With PBEsol, we obtain for hexagonal InBSi (No. 194) a ΔHf of 0.32 eV per atom. Calculations on cubic Mg4GeSiO8 (No. 216) with LDA (remark: doubtful: it includes the strain energy of another functional's geometry) yield a ΔHf of -2.91 eV per atom.